First-principles data

Task: estimate the PBEsol result for Al3Co2CuW2 (#47) (at a pressure of 12 GPa).
Answer: density of states within about 0.2 eV of the Fermi level 0.720 states/eV per atom

Q: What does PBE give for NiSi2Ta (#25)?
A: The density of states within about 0.4 eV of the Fermi level is 0.419 states/eV per atom.

Q: What does PET-OMAD-S (machine-learned potential) give for Cd2STe (P3m1) (+1.5% biaxial strain in the (0001) plane) (remark: without LO-TO splitting)?
A: The highest zone-center phonon is 252 cm⁻¹.

Task: estimate the PET-OMAD-S (machine-learned potential) result for TaNb2C3 (Immm) (-2% biaxial strain in the (001) plane).
Answer: volume 10.7 Å³ per atom